formula, space group, system, method, remark, result
4H-silicon carbide, "P63mc, hexagonal", "Cd substituting for Si (CdSi), 4H polytype, charge 0, spin 1, on the hexagonal site of Si, about Cs symmetry, nucleus: C with 4 Si at 1.88 to 1.89 Å, 2.89 Å from the atom with the most spin", HSE06, -, isotropic ¹³C hyperfine coupling a 6.87 MHz; axial ¹³C hyperfine coupling b (A∥ = a + 2b) 2.65 MHz; net spin on the atom (in its Voronoi cell) 0.047 electrons; net s spin on the atom (in its PAW sphere) 0.003 electrons; net p spin on the atom (in its PAW sphere) 0.028 electrons
carbon (C), "Fd-3m, cubic", "Mg–vacancy pair (VC–MgC), charge -1, spin 3/2, about C2h symmetry, nucleus: C with 4 C at 1.49 to 1.55 Å, 1.49 Å from the atom with the most spin, mean of 4 alike", PBEsol on HSE06 geometries, the ground state is unsure; not a gapped ground state in this method, isotropic ¹³C hyperfine coupling a -3.86 MHz; axial ¹³C hyperfine coupling b (A∥ = a + 2b) 0.44 MHz; net spin on the atom (in its Voronoi cell) 0.001 electrons